First-principles data

Crystal, Space group, Functional, B0 [GPa]
Bi6Ti3WO18, "P1, No. 1", DFT-r2SCAN, 72
Fe6Ge2B, "P-62m, No. 189", DFT-r2SCAN, 181
MgZr5N6, C2/m, DFT-PBEsol, 248
SrPt3Cu2, "P6/mmm, No. 191", DFT-PBEsol, 155
BaCu2S2, I4/mmm, r2SCAN+rVV10, 77
Pr2Pd3Al5, Ibam, DFT-r2SCAN, 101
KC4ON3H2, "P21/c, No. 14", r2SCAN+rVV10, 21
CuCo4GaO8, "F-43m, No. 216", DFT-r2SCAN, 233
KCr(PO4)F, Pna21, r2SCAN+U, 87
TaNb2Mo2, "Cmcm, No. 63", DFT-r2SCAN, 217
La3Ru, "Pnma, No. 62", DFT-r2SCAN, 38
potassium tetraperoxochromate(V), "I-42m, No. 121", DFT-r2SCAN, 40
TiW2, "P-3m1, No. 164", DFT-r2SCAN, 239
SrSc4Si5O17, "P21/m, No. 11", r2SCAN+rVV10, 140
Y3BiTe2, "P-3m1, No. 164", r2SCAN+rVV10, 65
Fe3Co2, I4/mmm, DFT-r2SCAN, 196
Ba2PdGe3, "Fmmm, No. 69", DFT-PBEsol, 55
Rb3Au3Bi2, "R-3m, No. 166", r2SCAN+rVV10, 21
wolframite-type scandium tantalate, -, r2SCAN+rVV10, 191
Sc4SbTe4, I4/m, r2SCAN+rVV10, 52
ScRh2Cd, "Fm-3m, No. 225", DFT-r2SCAN, 156
MgGaAlO4, "Imma, No. 74", DFT-r2SCAN, 204
Ni3RhGe2, Pmc21, DFT-r2SCAN, 195
TbCrTeO6, "P-31c, No. 163", r2SCAN+rVV10, 169
Pd3Te, "I-4, No. 82", DFT-r2SCAN, 135
La3GaSi3, "Imm2, No. 44", DFT-r2SCAN, 75
In16OsNb15O48, "R3, No. 146", r2SCAN+rVV10, 55
VPd6Au, "Fm-3m, No. 225", DFT-r2SCAN, 176
Hf2Se3S3, "Pm, No. 6", r2SCAN+D4, 35
Pd8Se, "I4/mmm, No. 139", DFT-r2SCAN, 171
Rh2Zn2B, "Cmcm, No. 63", DFT-r2SCAN, 191
SrGe(BO3)2, R-3, DFT-r2SCAN, 132